First-principles data

When the fluorite CoSi₂ Σ11 (113)[11̄0] symmetric tilt boundary with Ta replacing Si (1.07 solute atoms per nm²) is calculated with DFT (PBEsol) (remark: not checked against measurements), the E_seg at the most stable site vs. the same site type in bulk CoSi₂ (negative if bound) is -0.52 eV.
When aqueous-phase Si–N bond breaking by NH₃ in silicon nitride modeled by the Si(NH₂)₃-NHSiH₃ cluster (3 further explicit waters, etchant at 1 mol/L, associative path) is calculated with PBE0-D3(BJ)/SMD//B3LYP-D4 (remark: this method missed its lab check), the ΔG(separated reactants → reactant complex) at 25 °C is 15.2 kJ/mol, the ΔG of TS1 for Si-N bond formation at 25 °C with respect to the separate reactants is 52.3 kJ/mol, the Gibbs energy change from the separated reactants to the first intermediate (adduct) at 25 °C is 48.5 kJ/mol, the ΔG(separated reactants → adduct Int2) at 25 °C is 87.4 kJ/mol, the ΔG(TS3, Si–N cleavage + H transfer) vs. separated reactants at 25 °C is 98.1 kJ/mol and the Gibbs free energy change from the separated reactants to the product complex at 25 °C is 17.0 kJ/mol.
When the band of the bend of OH bonded to Hf (mixed with the torsion of OH bonded to Si; Hf-O stretch of OH bonded to Hf; one mode per cell) at the reacting site after the step Hf-O-H* + ZrCl4 → Hf-O-ZrCl3* + HCl (earlier: HfCl4 binds at O-H and loses Cl as HCl, then H2O replaces the grafted group's Cl with OH, releasing HCl (three times)) on (101) surface of α-cristobalite SiO₂ with 4.9 Q³ silanols/nm² (1.6 nm² cell) is calculated with DFT (PBEsol) (remark: not checked against measurements; the product may have lower forms; rough, from few k-points), the total in-plane IR intensity per cell (both components added) is 76 km/mol.
When the gas-phase dissociative ionization e⁻ + ReO(OMe) → Re(OMe)⁺ + O + 2 e⁻ is calculated with CCSD(T)//ωB97X-D3(BJ) (remark: not checked against measurements; a large triples correction), the thermochemical threshold E_th(0 K) is 14.32 eV.
When polar orthorhombic (Pca21) Hf₀.₅Zr₀.₅O₂ with Mg on 3.12% of the cation sites and compensating vacancies on 1.56% of the O sites (clamped to the polar phase's (111) plane at -3% biaxial strain, in its own lowest orientation, one quasi-random Zr16Hf15MgO63 cell) is calculated with r²SCAN+rVV10, the ECN of Mg is 5.5, the mean interatomic distance from Mg to its bonded neighbors is 2.067 angstrom, the ECN of Hf is 6.7, the mean interatomic distance from Hf to its bonded neighbors is 2.106 angstrom, the ECN of Zr is 6.7 and the mean interatomic distance from Zr to its bonded neighbors is 2.122 angstrom.
When the reaction H2O(g) → O(surface) + H2(g) on initially bare Cu(110), after adsorbing 11.2 O per nm² (0.72 nm² cell) is calculated with r²SCAN+rVV10 (remark: this method missed its lab check; a rebuilt layer, which a real surface needn't reach; r2SCAN+rVV10's magnetism here may be an artefact), the mean energy of reaction for building up this coverage from zero is 0.62 eV.
We ran BEEF-vdW on rescaled rev-vdW-DF2 geometries on substitutional Pd on one Si site 0.6 Å below the Si-terminated C54-TiSi₂(111) surface (axes a < b < c) (remark: the same calculation in rev-vdW-DF2 missed its lab check on pure metals; the clean surface is partly reconstructed; metastable, as a structure with a displaced host atom lies lower) and found that its substitution energy of Pd for Si relative to bulk Pd and bulk Si is 0.36 eV and its segregation energy relative to the equivalent site 4.4 Å below the surface (negative if this site is favored) is -0.47 eV.
When a cell of 16 MgO formula units in the NaCl structure with 4 Ba substituting for Mg (one quasi-random cell, stress-free, space group P1) is calculated with DD-PBE0 on r²SCAN+rVV10 geometries (remark: not checked against measurements; the rock-salt cell is probably only metastable; the rock-salt cell is partly reconstructed), the calculated band gap is 5.41 eV.
When the gas-phase dissociation MoCl5(NHMe2) → MoCl5 + HNMe2 is calculated with PBE0-D3(BJ)//ωB97X-D3(BJ) (remark: not checked against measurements), the 0 K bond dissociation energy is 1.15 eV.
We ran DFT (PBEsol) on the Σ5 (310)[001] symmetric tilt coincidence-site-lattice boundary in CsCl-type RuAl with S occupying the Ru site (one solute atom per 0.84 nm²) (remark: not checked against measurements) and found that its E_seg at the most stable segregation site, relative to a substitutional site in bulk RuAl (negative if bound) is -2.45 eV.
When the reaction In(Me2amd)3* → In vacancy + In(Me2amd)3(g) (Me2amd = N,N'-dimethylacetamidinate) at a top In atom (originally bonded to 3 O and 3 F) on fluorine-terminated bixbyite-type In₂O₃(111) with a F surface density of 3.4 nm⁻² (1.78 nm² cell) is calculated with ωB97M-V//r²SCAN+rVV10 (remark: not checked against measurements; a state may be metastable), the ΔE_des of the etch product is 3.83 eV.
When Cu_i in a-Si:H ([H] = 10 at.%) (charge +1, Fermi level at mid-gap, mean over cells' lowest sites) is calculated with HSE06 on r²SCAN geometries (remark: not checked against measurements; a learned potential made the glass; the glass settled further in some cells), the incorporation energy relative to an isolated Cu atom is -3.00 eV.
We ran LAK on r²SCAN geometries on a Zn atom (bonded to 4 O; 3.62 Å from the defect) at an O vacancy (charge 0; the missing O was bonded to 1 In and 2 Zn; nearest metals Zn at 1.6 Å, Zn at 1.7 Å, In at 1.9 Å, Zn at 3.0 Å and Zn at 3.0 Å) in In-Ga-Zn oxide (amorphous, 1:3:6 metal atomic ratio) (remark: such values missed their lab check; a learned potential made the glass) and found that its nuclear quadrupole coupling constant C_Q of ⁶⁷Zn is 25.1 MHz.
We ran harmonic transition-state theory on rev-vdW-DF2 on RhCl(CO)₂* + AlCl₃* → AlCl₄* + Rh(CO)₂* on RhAl(110) (Al/Rh termination) (remark: this method missed its lab check on barriers; a lower path, on which other bonds change too, may exist; only an estimate, as no saddle converged) and found that its base-10 logarithm of the per-site forward rate constant in s⁻¹ at 200 °C and unit coverages is 10.8, its base-10 logarithm of the per-site forward rate constant in s⁻¹ at 300 °C and unit coverages is 11.2, its base-10 logarithm of the per-site forward rate constant in s⁻¹ at 400 °C and unit coverages is 11.6 and its base-10 logarithm of the per-site reverse rate constant in s⁻¹ at 300 °C and unit coverages is 8.4.
When gaseous GeCl2(OH) (name: dichloro(hydroxo)germanium) is calculated with ωB97M-V//ωB97X-D3(BJ), the chlorine 3p content of the orbital containing the added electron in the relaxed negative ion is 37 %, the germanium 4s content of the orbital containing the added electron in the relaxed negative ion is 28 %, the germanium 4p content of the orbital containing the added electron in the relaxed negative ion is 25 %, the oxygen 2p content of the orbital containing the added electron in the relaxed negative ion is 5 % and the r_rms of the extra electron's orbital in the relaxed anion is 2.0 angstrom.
We ran hybrid DFT (HSE06) on O vacancy with added N near the amorphous HfO₂/amorphous InGa₃Zn₂O₈ interface (0.1 Å into the amorphous HfO2 from interface 2) (remark: one site in one model; the glass itself may hold the carrier; includes a wider rearrangement of the stack; this method missed its lab check) and found that its +1/-1 trap level above the valence band edge of amorphous InGa₃Zn₂O₈ is 2.36 eV.